Calculated properties

| Formula | Space group | Case | Theory | Remark | Transverse orbital magnetoresistance Δρ/ρ at Bλ = 100 T nm (averaged over three axes) [%] | Transverse orbital magnetoresistance Δρ/ρ at Bλ = 1000 T nm (averaged over three axes) [%] | Ordinary (orbital) longitudinal magnetoresistance averaged over three axes at a field–mean-free-path product of 100 T nm [%] | Ordinary (orbital) longitudinal magnetoresistance averaged over three axes at a field–mean-free-path product of 1000 T nm [%] |
|---|---|---|---|---|---|---|---|---|
| AgCdSb | F-43m | r2SCAN structure | r²SCAN + spin-orbit coupling + Boltzmann transport with a constant mean free path | not checked against measurements; without dispersion, so weakly bound layers or chains may lie too far apart | 1.1 | 38 | 0.46 | 9.1 |
| Rb3Cu8Se6 | C2/m | r2SCAN structure, axes b < c < a | PBEsol + Boltzmann transport with a constant mean free path | not checked against measurements | 2.5 | 60 | 2.0 | 42 |
| tetragonal Ta2Se | P4/nmm, tetragonal | crystal structure from r2SCAN | r²SCAN + Boltzmann transport with a constant mean free path | not checked against measurements; without dispersion, so weakly bound layers or chains may lie too far apart | 2.5 | 76 | 0.76 | 19 |
| orthorhombic CaNiGa2 | Cmcm, orthorhombic | after r2SCAN structural relaxation, unit cell with a < c < b | r²SCAN + spin-orbit coupling + Boltzmann transport with a constant mean free path | not checked against measurements | 2.5 | 60 | 0.46 | 10 |
| rhombohedral ScHCl | R-3m, rhombohedral | crystal structure from r2SCAN | LAK + Boltzmann transport with a constant mean free path | not checked against measurements; without dispersion, so weakly bound layers or chains may lie too far apart | 1.1 | 62 | 0.22 | 1.4 |
| orthorhombic W3NiB3 | Cmcm, orthorhombic | r2SCAN-optimized geometry with lattice parameters a < b < c | r²SCAN + Boltzmann transport with a constant mean free path | not checked against measurements | 1.6 | 38 | 0.67 | 15 |
| AlB2-type HfB2 | P6/mmm | r2SCAN structure | r²SCAN + Boltzmann transport with a constant mean free path | not checked against measurements | 1.8 | 74 | 1.5 | 43 |
| hexagonal Mg3Pt | P6_3/mmc, hexagonal | crystal structure from r2SCAN | r²SCAN + spin-orbit coupling + Boltzmann transport with a constant mean free path | not checked against measurements | 2.1 | 56 | 0.40 | 8.6 |
| tetragonal Na3Hg2 | P4_2/mnm, tetragonal | crystal structure from r2SCAN | PBEsol + Boltzmann transport with a constant mean free path | not checked against measurements | 5.9 | 98 | 3.4 | 36 |
| C14 HfAl2 | P63/mmc | r2SCAN structure | HSE06 + Boltzmann transport with a constant mean free path | not checked against measurements | 7.1 | 160 | 3.6 | 36 |
| Zr3AlN | Cmcm | r2SCAN structure, axes a < c < b | r²SCAN + spin-orbit coupling + Boltzmann transport with a constant mean free path | not checked against measurements | 1.8 | 54 | 0.61 | 13 |
| NiAs-type CuSn | - | crystal structure from r2SCAN | HSE06 + Boltzmann transport with a constant mean free path | not checked against measurements | 1.1 | 31 | 0.56 | 15 |
| tetragonal HfSiTe | P4/nmm, tetragonal | crystal structure from r2SCAN | PBEsol + Boltzmann transport with a constant mean free path | not checked against measurements; without dispersion, so weakly bound layers or chains may lie too far apart | 2.7 | 90 | 2.6 | 63 |
| tetragonal Mg2Ir5ZnB2 | P4/mbm, tetragonal | crystal structure from r2SCAN | PBEsol + Boltzmann transport with a constant mean free path | not checked against measurements | 5.3 | 120 | 4.3 | 73 |
| CoSn-type RhPb | - | crystal structure from r2SCAN | HSE06 + Boltzmann transport with a constant mean free path | not checked against measurements | 0.64 | 23 | 0.30 | 11 |
| Zr2InC MAX phase | - | crystal structure from r2SCAN | HSE06 + Boltzmann transport with a constant mean free path | not checked against measurements | 1.4 | 54 | 0.22 | 4.3 |
| heazlewoodite-type Ni3Se2 | - | crystal structure from r2SCAN | LAK + Boltzmann transport with a constant mean free path | not checked against measurements | 0.40 | 18 | 0.12 | 5.5 |
| orthorhombic Mg5Ga2 | Ibam, orthorhombic | r2SCAN-optimized geometry with lattice parameters c < a < b | LAK + Boltzmann transport with a constant mean free path | not checked against measurements | 4.3 | 74 | 2.2 | 28 |
| orthorhombic W2CoB2 | Immm, orthorhombic | r2SCAN-optimized geometry with lattice parameters a < b < c | LAK + Boltzmann transport with a constant mean free path | not checked against measurements | 1.1 | 34 | 0.44 | 14 |
| YAuGe | P63mc | r2SCAN structure | r²SCAN + spin-orbit coupling + Boltzmann transport with a constant mean free path | not checked against measurements | 3.0 | 120 | 0.47 | 8.1 |
| Ba2Mg17 | R-3m | r2SCAN structure | r²SCAN + Boltzmann transport with a constant mean free path | not checked against measurements | 11 | 210 | 6.0 | 65 |
| hexagonal SnNb3S6 | P6_322, hexagonal | crystal structure from r2SCAN | LAK + Boltzmann transport with a constant mean free path | not checked against measurements | 0.77 | 38 | 0.024 | 0.28 |
| hexagonal Mg2Ni | - | crystal structure from r2SCAN | LAK + Boltzmann transport with a constant mean free path | not checked against measurements | 7.0 | 140 | 4.0 | 54 |
| L21 Ni2TaGa | - | crystal structure from r2SCAN | r²SCAN + spin-orbit coupling + Boltzmann transport with a constant mean free path | not checked against measurements; the lattice has imaginary phonons at 295 K in one or more functionals | 0.54 | 34 | 0.16 | 3.4 |
| tetragonal CsRu2As2 | I4/mmm, tetragonal | crystal structure from r2SCAN | r²SCAN + spin-orbit coupling + Boltzmann transport with a constant mean free path | not checked against measurements | 0.93 | 24 | 0.11 | 1.5 |
| CeMg2Si2-type BaPd2As2 | - | crystal structure from r2SCAN | HSE06 + Boltzmann transport with a constant mean free path | not checked against measurements | 0.47 | 14 | 0.14 | 2.8 |
| tetragonal SrCu2Ge2 | I4/mmm, tetragonal | crystal structure from r2SCAN | LAK + Boltzmann transport with a constant mean free path | not checked against measurements | 0.67 | 21 | 0.19 | 7.3 |
| hexagonal NbRh3 | P6_3/mmc, hexagonal | crystal structure from r2SCAN | HSE06 + Boltzmann transport with a constant mean free path | not checked against measurements | 2.2 | 33 | 0.43 | 5.5 |
| B2 LuRh | - | crystal structure from r2SCAN | r²SCAN + spin-orbit coupling + Boltzmann transport with a constant mean free path | not checked against measurements | 3.1 | 65 | 0.31 | 3.8 |
| tetragonal ZrGeTe | P4/nmm, tetragonal | crystal structure from r2SCAN | PBEsol + Boltzmann transport with a constant mean free path | not checked against measurements | 3.4 | 120 | 2.7 | 56 |
| orthorhombic BaPtAs2 | Cmcm, orthorhombic | r2SCAN-optimized geometry with lattice parameters c < a < b | r²SCAN + Boltzmann transport with a constant mean free path | not checked against measurements | 2.4 | 61 | 1.4 | 26 |
| hexagonal Y2Ni12P7 | P-6, hexagonal | crystal structure from r2SCAN | LAK + Boltzmann transport with a constant mean free path | not checked against measurements | 2.3 | 79 | 1.1 | 22 |